Calculated properties

surface-hydroxylated α-Al2O3(0001) with bridge-bonded OH at an areal density of 15.3 nm⁻², band of the bend of OH bonded to two Al (one mode per cell) at the reacting site after the step O-H* + SiH3(NSi2H6) → O-SiH3* + disilazane, 1.4 nm² cell by rev-vdW-DF2 (remark: not checked against measurements; the product may have lower forms) → infrared intensity per cell for polarization perpendicular to the surface 5.0 km/mol
alpha-cristobalite SiO2 (101) surface carrying 4.9 × 10¹⁴ single silanols/cm², band of the C-C stretch of CH bonded to two C and Ru (mixed with the skeletal bend at Ru bonded to five C and two O; the lower in wavenumber of 2 such; one mode per cell) at the reacting site after the step O-H* + RuCp2 → O-Ru(C5H5)* + CpH, 1.6 nm² cell by rev-vdW-DF2 (remark: not checked against measurements; the product may have lower forms) → infrared intensity per cell for polarization perpendicular to the surface 5.0 km/mol
otherwise H-covered Si(001)-2×1, band of the scissor of BH2 bonded to Ge and Si (one mode per cell) at the reacting site after the step B2H6(g) → BH3* + BH3(g) (at the two atoms of one dimer (bare Si and bare Ge)), 2.4 nm² cell by DFT-PBEsol (remark: not checked against measurements; the product may have lower forms; rough, from few k-points) → total in-plane IR intensity per cell (both components added) 0.2 km/mol
hydroxylated monoclinic HfO2(-111), with 2.3 terminal OH and 2.3 bridging OH per nm², band of the bend of OH bonded to two Hf (the lower in wavenumber of 2 such; 2 modes per cell) at the reacting site before the step O-H* + Hf(OMe)4 → O-Hf(OMe)3* + MeOH, 1.3 nm² cell by rev-vdW-DF2 (remark: not checked against measurements) → infrared intensity per cell for polarization perpendicular to the surface 49 km/mol
Ge(100)-(2×1):H,OH (one of each per dimer, OH at the same end of every dimer in a row), band of the O-H stretch of OH bonded to Ge (one mode per cell) at the reacting site after the step O-H* + SiMe3(NMe2) → O-SiMe3* + HNMe2, 1.3 nm² cell by DFT-PBEsol (remark: not checked against measurements; the product may have lower forms; rough, from few k-points) → total in-plane IR intensity per cell (both components added) 3.6 km/mol
β-phase Si3N4 (0001) surface with areal densities of 6.0 NH2/nm² and 6.0 NH/nm², band of the umbrella of CH3 bonded to Si (2 modes per cell) at the reacting site after the step N-H* + SiMe2(NMe2)2 → N-SiMe2(NMe2)* + HNMe2, 1.5 nm² cell by r²SCAN+rVV10 (remark: not checked against measurements; the product may have lower forms) → infrared intensity per cell for polarization perpendicular to the surface 3.3 km/mol